Compound  Symmetry  Case  Method  Remark  Result
(100) rock-salt barium oxide surface  -  slab: large  RPBE  -  energy of hydrogen adsorption with the revised Perdew–Burke–Ernzerhof (RPBE) functional 0.48 eV; energy of adsorption of CO (GGA-RPBE) -0.73 eV; RPBE ΔΔE_ads (H − CO) 1.22 eV
α-diplatinum silicide  -  -  RPBE  −0.47 eV on another face  energy of hydrogen adsorption with the revised Perdew–Burke–Ernzerhof (RPBE) functional 0.03 eV
(0001) Ag3 As7 Ni16 Sn3 surface  R3m, rhombohedral  slab: large  RPBE  -  energy of hydrogen adsorption with the revised Perdew–Burke–Ernzerhof (RPBE) functional -0.41 eV; energy of chlorine adsorption with the revised Perdew–Burke–Ernzerhof (RPBE) functional -1.03 eV; DFT-RPBE ΔΔE_ads(H − Cl) 0.62 eV
(101̄1) epsilon-titanium monoxide surface  -  -  RPBE  -  energy of hydrogen adsorption with the revised Perdew–Burke–Ernzerhof (RPBE) functional -0.74 eV
(112̄0) In9 Ni13 surface  P3̄m1, trigonal  slab: large  RPBE  -  energy of hydrogen adsorption with the revised Perdew–Burke–Ernzerhof (RPBE) functional -0.64 eV
C3 Ta1 Zr2  Immm, orthorhombic  slab: large  RPBE  -  energy of hydrogen adsorption with the revised Perdew–Burke–Ernzerhof (RPBE) functional -0.10 eV
(112) Pt2 Ti1 Zn1 surface  I4/mmm, tetragonal  -  RPBE  -  energy of hydrogen adsorption with the revised Perdew–Burke–Ernzerhof (RPBE) functional -0.09 eV
(0001) Mg2 Pt23 Ti3 surface  R3̄m, rhombohedral  slab: large  RPBE  -  energy of hydrogen adsorption with the revised Perdew–Burke–Ernzerhof (RPBE) functional -0.43 eV; energy of adsorption of OH (GGA-RPBE) 1.00 eV; RPBE ΔΔE_ads (H − OH) -1.43 eV
(010) In1 Nd2 Ni2 surface  Cmmm, orthorhombic  -  RPBE  -  energy of hydrogen adsorption with the revised Perdew–Burke–Ernzerhof (RPBE) functional -0.54 eV; energy of nitrogen adsorption with the revised Perdew–Burke–Ernzerhof (RPBE) functional -0.64 eV; DFT-RPBE ΔΔE_ads(H − N) 0.10 eV
ScGa3Al2  P4/mmm  -  RPBE  -  energy of hydrogen adsorption with the revised Perdew–Burke–Ernzerhof (RPBE) functional -0.23 eV
(0001) Hf4 N3 Zn1 surface  P6₃/mmc, hexagonal  -  RPBE  -  energy of hydrogen adsorption with the revised Perdew–Burke–Ernzerhof (RPBE) functional -1.17 eV
(001) Au1 Ti1 W2 surface  P4/nmm, tetragonal  slab: large  RPBE  -  energy of hydrogen adsorption with the revised Perdew–Burke–Ernzerhof (RPBE) functional 0.16 eV
(100) N4 Sc3 Zr1 surface  I4/mmm, tetragonal  slab: large  RPBE  -  energy of hydrogen adsorption with the revised Perdew–Burke–Ernzerhof (RPBE) functional 0.39 eV
(001) Al1 Mn2 Si1 surface  I4/mmm, tetragonal  slab: large  RPBE  -  energy of hydrogen adsorption with the revised Perdew–Burke–Ernzerhof (RPBE) functional -0.50 eV; energy of nitrogen adsorption with the revised Perdew–Burke–Ernzerhof (RPBE) functional -1.29 eV; DFT-RPBE ΔΔE_ads(H − N) 0.79 eV
(101̄6) As3 Co1 Mo2 surface  P6₃/mmc, hexagonal  -  RPBE  -  energy of hydrogen adsorption with the revised Perdew–Burke–Ernzerhof (RPBE) functional -0.47 eV; energy of chlorine adsorption with the revised Perdew–Burke–Ernzerhof (RPBE) functional -1.17 eV; DFT-RPBE ΔΔE_ads(H − Cl) 0.70 eV
(0001) As4 Ni5 S2 surface  P3̄m1, trigonal  -  RPBE  -  energy of hydrogen adsorption with the revised Perdew–Burke–Ernzerhof (RPBE) functional 0.18 eV
Fe₂N (diiron nitride)  P1̄, triclinic  (1̄11) surface plane, slab: large  RPBE  -  energy of hydrogen adsorption with the revised Perdew–Burke–Ernzerhof (RPBE) functional -0.57 eV
Hg5 S1 Se4  R3m, rhombohedral  -  RPBE  relaxed again to a volume 10% larger than its try's  energy of hydrogen adsorption with the revised Perdew–Burke–Ernzerhof (RPBE) functional -0.01 eV
Li2Rh3Sn  P-3m1  (11-20) surface  RPBE  -  energy of hydrogen adsorption with the revised Perdew–Burke–Ernzerhof (RPBE) functional -0.77 eV; energy of adsorption of OH (GGA-RPBE) -0.90 eV; RPBE ΔΔE_ads (H − OH) 0.13 eV
Ge1 Se1 Th2  I4₁/amd, tetragonal  -  RPBE  -  energy of hydrogen adsorption with the revised Perdew–Burke–Ernzerhof (RPBE) functional 0.04 eV
(010) Co3 Ga1 Sn2 Ta3 surface  Imm2, orthorhombic  slab: large  RPBE  -  energy of hydrogen adsorption with the revised Perdew–Burke–Ernzerhof (RPBE) functional -0.80 eV; energy of nitrogen adsorption with the revised Perdew–Burke–Ernzerhof (RPBE) functional -1.35 eV; DFT-RPBE ΔΔE_ads(H − N) 0.55 eV
Hf35TlSn3GeC28Sb10  R3  (0001) surface, slab: large  RPBE  relaxed again to a c axis 8% longer than its try's  energy of hydrogen adsorption with the revised Perdew–Burke–Ernzerhof (RPBE) functional -0.08 eV; energy of adsorption of OH (GGA-RPBE) 0.15 eV; RPBE ΔΔE_ads (H − OH) -0.23 eV
AgBi2Te4  R-3m  (0001) surface  RPBE  -  energy of hydrogen adsorption with the revised Perdew–Burke–Ernzerhof (RPBE) functional 0.38 eV
(101) Cu4 Mg1 P2 surface  P4₂/mnm, tetragonal  -  RPBE  -  energy of hydrogen adsorption with the revised Perdew–Burke–Ernzerhof (RPBE) functional 0.11 eV; energy of adsorption of CH₃ (GGA-RPBE) 0.72 eV; RPBE ΔΔE_ads (H − CH₃) -0.61 eV
Pd1 Pt1 Si2  P2₁/m, monoclinic  slab: large  RPBE  -  energy of hydrogen adsorption with the revised Perdew–Burke–Ernzerhof (RPBE) functional -0.55 eV; energy of sulfur adsorption with the revised Perdew–Burke–Ernzerhof (RPBE) functional -0.73 eV; DFT-RPBE ΔΔE_ads(H − S) 0.18 eV
(121) Ir4 Zn1 surface  I4/m, tetragonal  slab: large  RPBE  -  energy of hydrogen adsorption with the revised Perdew–Burke–Ernzerhof (RPBE) functional -0.47 eV; energy of oxygen adsorption with the revised Perdew–Burke–Ernzerhof (RPBE) functional 0.63 eV; DFT-RPBE ΔΔE_ads(H − O) -1.09 eV
manganochromite (manganese chromite)  -  (100) surface plane  RPBE  -  energy of hydrogen adsorption with the revised Perdew–Burke–Ernzerhof (RPBE) functional 0.42 eV
Ta5Ga2Sn  Fmmm  (100) surface  RPBE  -  energy of hydrogen adsorption with the revised Perdew–Burke–Ernzerhof (RPBE) functional -0.90 eV; energy of adsorption of OH (GGA-RPBE) -1.48 eV; RPBE ΔΔE_ads (H − OH) 0.59 eV
(001) Cu1 Ni1 O2 surface  I4₁/amd, tetragonal  -  RPBE  -  energy of hydrogen adsorption with the revised Perdew–Burke–Ernzerhof (RPBE) functional -0.68 eV; energy of adsorption of OH (GGA-RPBE) 1.09 eV; RPBE ΔΔE_ads (H − OH) -1.77 eV
MoGeSb  P4/nmm  (001) surface  RPBE  -  energy of hydrogen adsorption with the revised Perdew–Burke–Ernzerhof (RPBE) functional -0.04 eV; energy of adsorption of CH₃ (GGA-RPBE) 1.03 eV; RPBE ΔΔE_ads (H − CH₃) -1.07 eV
(101̄0) Hg2 Ir1 Na3 Sn3 surface  P6̄2m, hexagonal  slab: large  RPBE  relaxed again to a volume 11% larger than its try's  energy of hydrogen adsorption with the revised Perdew–Burke–Ernzerhof (RPBE) functional -0.06 eV; energy of adsorption of CH₃ (GGA-RPBE) 0.86 eV; RPBE ΔΔE_ads (H − CH₃) -0.92 eV
HoRu2B2  Fddd  (111) surface, slab: large  RPBE  -  energy of hydrogen adsorption with the revised Perdew–Burke–Ernzerhof (RPBE) functional -0.78 eV; energy of nitrogen adsorption with the revised Perdew–Burke–Ernzerhof (RPBE) functional -0.96 eV; DFT-RPBE ΔΔE_ads(H − N) 0.19 eV